a bilayer of H-WSTe (S-W-Te from the bottom) on H-WSTe (Te-W-S from the bottom) sliding from AbA BaB to AbA CbC stacking, sites lettered from the bottom, anions in capitals by optB86b-vdW (remark: not checked against measurements) → lattice constant (fixed at the monolayer value) 3.343 Å
Si–O bond cleavage in Si(OH)₂F-OSi(OH)₃ (a cluster model of SiO₂) by HF₂⁻ in aqueous solution, 2 additional explicit H₂O, etchant at 1 mol L⁻¹, associative reaction path by r2SCAN-D4/SMD//B3LYP-D4 (remark: this method missed its lab check; the change with temperature is unreliable) → lg(k/s⁻¹) per bond from Eyring theory at 80 °C and c(etchant) = 1 mol/L 6.6